DFT results

Formula & System & Functional & Remark & Core-level Hf 4f7/2 binding-energy shift (relative to the substrate's own line) [eV] \\
\hline
amorphous HfO$_{2}$ surface with OH at an areal density of 6.7 nm⁻² & surface Hf atom (bonded to 6 O, and to Cl of the adsorbate; 3.3 Å below the adsorbate-free surface's top heavy atom; one of 2 alike) beside intact adsorbed ZrCl4, adsorption density 0.84 nm⁻² & PBEsol ΔSCF on r2SCAN+rVV10 geometries & its lab check passed, but had no case like this; one small patch, and a learned potential made the glass; a bond of the surface opens; less sure for a transition metal in a compound & 0.14 \\